Compound & Space group & Case & Functional & Remark & Result \\
\hline
cubic Al8 As7 Sb1 & F$\bar{4}$3m, cubic & substitutional Pb on the Al site, ordered alloy, 16e site, 4 As neighbours at a mean 2.48 Å, pure elements as reservoirs & r2SCAN with HSE06 band edges & not checked against measurements & defect formation energy at mid-gap 1.76 eV; most stable charge state with the Fermi level at midgap 1 e \\
tetragonal Si2 W1 & I4/mmm, tetragonal & substitutional Nb on the W site & RPBE on r2SCAN geometries & not checked against measurements; may not be converged with the cell's size & solution energy of Nb relative to bulk Nb and bulk W -0.53 eV \\
gas-phase ligand exchange InF3 + Si(CH3)3(N(CH3)2) → In(N(CH3)2)F2 + SiF(CH3)3 & - & - & ωB97X-D3(BJ) & - & In–N internuclear separation for the new bond in the first-listed product 1.97 Å; Mayer bond order (MBO) of the newly formed In–N bond in the first product 1.12; first product's Hirshfeld charge on indium 0.83 e; Si–F internuclear separation for the new bond in the second-listed product 1.62 Å; Mayer bond order of the second product's new silicon–fluorine bond 1.07; Hirshfeld charge at the Si center of the second product 0.45 e \\
Σ59 (553)[1-10] symmetric tilt grain boundary in fcc Cu & - & loading along the GB normal at 0 K, no Poisson relaxation, 50-site bicrystal cell, narrowest dimension 2.5 Å, GB separation 12 Å, cutoff 450 eV, strain from clean bicrystal length L$_{0}$, σ > 0 in tension & r²SCAN & a rearranged structure's, as it has already given way in part & stress along the loading direction at 9% strain 11.8 GPa; stress along the loading direction at 9.75% strain 12.5 GPa; stress along the loading direction at 10.5% strain 9.5 GPa; stress along the loading direction at 12% strain 10.9 GPa \\
tetragonal (P4mm) PbTiO$_{3}$(001) sandwiched between SrO-terminated SrRuO$_{3}$(001) electrodes under short-circuit conditions & - & TiO$_{2}$-terminated film of 17 cation planes between cubic perovskite SrRuO$_{3}$ electrodes strained to fit it, abrupt single-domain, a full Nb layer substituting the film's top terminal cations, P pointing toward the bottom electrode & TASK on r2SCAN+rVV10 geometries & not checked against measurements; sensitive to the k-mesh; carriers spilled into the film in r2SCAN+rVV10, so barriers and fields reflect a pinned band edge, not the interface; electrons in the film probably pin an interface's barrier; sensitive to spin in the reference capacitor; a band edge is near the Fermi level in r2SCAN+rVV10, so carriers may spill into the film in the reference capacitor & n-type Schottky barrier shift at the top interface with respect to the stoichiometric case -1.43 eV \\
cubic W & Pm$\bar{3}$n, cubic & I$_\text{i}$ diffusion, at 1 bar I2, assuming a dilute solution and no compound formation & r2SCAN+rVV10 + harmonic transition-state theory on rescaled r2SCAN geometries and vibrations & not checked against measurements; the small cell strains the interstitial, raising its energy; the small cell strains the saddle, raising its energy & log10 P (permeability in atoms/m/s, T = 100 °C) -155.3; log10 P (permeability in atoms/m/s, T = 400 °C) -78.6; log10 P (permeability in atoms/m/s, T = 800 °C) -42.9 \\
isolated slab with 8 metal-atom layers built from bulk P42/nmc HfO$_{2}$ in the (112) orientation & - & reference cell for hkl: 3.6 × 3.6 × 5.2 Å, adsorbate loading per face: 3 H$_{2}$O per 36 Å² & r2SCAN+rVV10 & this method missed its lab check; the bare film is only metastable; it may have no barrier to the lower form; only metastable & integral adsorption energy per H$_{2}$O, starting from the uncovered film (negative for exothermic uptake) -1.679 eV \\
O on C's site with added H near the interface of nitrided SiO2 on the polar faces of 4H-SiC & - & interface 1 of nitrided SiO$_{2}$ on Si-face 4H-SiC (0001), 3.3 Å into the 4H-SiC & r²SCAN & one site in one model; this method missed its lab check & bond length Si-H (q = +1) 1.467 Å; harmonic-approximation Si-H stretch wavenumber ν̃ at q = +1 2246 cm^-1; Si-H stretch wavenumber with anharmonic correction, charge +1 2199 cm^-1; harmonic Si–deuterium stretch wavenumber, q = +1 1616 cm^-1; anharmonic Si-D stretch wavenumber at charge state +1 1591 cm^-1 \\
cleavage of chlorine from surface-bound AlCl2F, with AlClF and Cl both staying adsorbed, on NiAl(100) terminated by aluminum & - & - & harmonic transition-state theory on RPBE//rev-vdW-DF2 & - & log10 k$_{fwd}$ (s⁻¹) at 200 °C 10.8; log10 k$_{fwd}$ (s⁻¹) at 300 °C 11.2; log10 k$_{fwd}$ (s⁻¹) at 400 °C 11.5; base-10 logarithm of the per-site reverse rate constant in s⁻¹ at 300 °C and unit coverages 10.0; log₁₀ of the surface reaction probability per collision from the gas phase at 300 °C 0.0 \\
a shorted capacitor of tetragonal (P4mm) PbTiO3 (001) on SrO-ended SrRuO3(001) and under Au(001) & - & 17 cation planes thick, ending in TiO2, cubic perovskite SrRuO3 and fcc Au strained to fit the film, abrupt single-domain model, polarized away from the top interface, reached by spontaneous reversal from the opposite polarity & r2SCAN+rVV10 & not checked against measurements; the top electrode is strained by up to 5.7%; sensitive to the k-mesh; carriers spilled into the film in r2SCAN+rVV10, so barriers and fields reflect a pinned band edge, not the interface & through-thickness electric field in the film (positive along P, negative against it) -3.8 MV/cm \\
CH$_{3}$CH$_{2}$I(ads) → CH$_{2}$CH$_{2}$I(ads) + H(ads) on Rh(111) at a CH$_{2}$CHCH$_{2}$ precoverage of 3.0 nm⁻² & - & periodic surface cell of 1.01 square nanometres & harmonic transition-state theory on rev-vdW-DF2 & this method missed its lab check on clean surfaces' barriers & log10 k$_{fwd}$ (s⁻¹) at 200 °C 2.1; log10 k$_{fwd}$ (s⁻¹) at 300 °C 3.7; log10 k$_{fwd}$ (s⁻¹) at 400 °C 4.9 \\
sapphire (Al$_{2}$O$_{3}$) & - & O-Ge pair (O$_\text{i}$–Ge$_\text{Al}$), most stable configuration of each charge state & HSE06 & not checked against measurements & change in charged-state formation energy at E$_{F}$ = VBM, q = -3, hydrostatic ΔV/V = -1.5% 600 meV; change in charged-state formation energy at E$_{F}$ = VBM, q = -3, hydrostatic ΔV/V = +1.5% -595 meV; change in defect formation energy at -2% biaxial strain in the (001) plane for charge state -3, with the Fermi level at the VBM 1208 meV; change in defect formation energy at +2% biaxial strain in the (001) plane for charge state -3, with the Fermi level at the VBM -1866 meV; change in defect formation energy at -1% strain under uniaxial stress along [100] for charge state -3, most favorable orientation, Fermi level at the VBM 175 meV; change in defect formation energy at +1% strain under uniaxial stress along [100] for charge state -3, most favorable orientation, Fermi level at the VBM -372 meV \\
wurtzite GaN co-doped with Sr (12.5% of cation sites) and Hf (12.5% of cation sites) & - & 0 GPa, one Ga$_{36}$Sr$_{6}$Hf$_{6}$N$_{48}$ quasirandom supercell, spatially uniform +P to −P switching through P6_3/mmc & HSE06 on r2SCAN+rVV10 geometries & not checked against measurements & activation barrier for ferroelectric switching 332.1 meV per formula unit \\
O diffusion along the coincidence interface of Cu(111) with N-terminated wurtzite AlN(000-1) & - & 13:9 heterointerface supercell, azimuthal angle 13.9°, misfit strain of -2.2% and -2.2% accommodated in AlN & RPBE & the same calculation in r2SCAN missed its lab check; an idealized interface; some host atoms leave their sites in the lowest form; the cell's two interfaces act on each other across the thin layer & E$_{segr}$ vs the solute in its ground-state site in bulk Cu (<0 = bound) -0.95 eV \\
wurtzite GaN & P6$_{3}$mc, hexagonal & Sc-Mn pair (Sc$_\text{Ga}$–Mn$_\text{Ga}$), charge -1, spin 5/2, about Cs symmetry, nucleus: Sc with 4 N at 2.02 to 2.07 Å, part of the defect, 3.2 Å from the atom with the most spin & PBEsol on HSE06 geometries & not checked against measurements & ⁴⁵Sc quadrupolar coupling constant C$_{Q}$ 7.94 MHz \\
amorphous phase of In-Ga-Zn-O with 1:2:1 cation stoichiometry & - & Ga atom (bonded to 4 O; 3.13 Å from the defect) at an O vacancy (charge 0; the missing O was bonded to 1 In and 2 Ga; nearest metals Ga at 1.5 Å, Ga at 1.6 Å, In at 2.3 Å, Zn at 2.9 Å and Zn at 2.9 Å) & r²SCAN & such values missed their lab check; a learned potential made the glass & NQCC C_Q for Ga-71 -8.0 MHz; electric field gradient asymmetry parameter 0.72 \\